crystal  symmetry  functional  Debye temperature from elastic constants [K]
In2GaP2As  Cm  PET-OMAD-S+D3(BJ) (machine-learned potential)  287.4
CuZnGaS3  Cm  DFT-r2SCAN  366.0
HfZrN2  C2/m  DFT-PBEsol  580.8
Sr4AsPClBr  P2/m  DFT-r2SCAN  242.5
LaLu5Nb2O14  C2/m  SevenNet-0 (machine-learned potential)  411.8
Cd2HgTe3  Cmc2_1  PET-OMAD-S (machine-learned potential)  141.5
Fe2CoNi4  I4/mmm  DFT-PBEsol  493.0
VGa2Al8  P-1  DFT-PBEsol  444.4